First-principles data

TiMoC(11-20) [R3m] (6.0-Å-thick slab) was studied in HISS, where its work function equals 3.35 eV.